compound; space group; system; functional; result
C2 Hg1 N2 Se2; C2/m, #12; on the lattice of C2HgN2S2; rev-vdW-DF2; directionally averaged hole effective mass (harmonic mean) 0.805 m_0
Cl6 In1 Tl1; C2, #5; -2.4% biaxial strain in the (001) plane; rev-vdW-DF2; "strain energy 5.785 meV/atom; half-trace of the in-plane stress tensor (compression negative) -1.240 GPa"
As1 Nb1; I4₁md, #109; +2.25% shear strain between [100] and [001]; LDA; "strain energy 2.025 meV/atom; tangential stress 1.946 GPa"
F2 Mn1 S6; C2/m, #12; -; LDA+U; max. atomic spin moment m_s 4.216 Bohr magnetons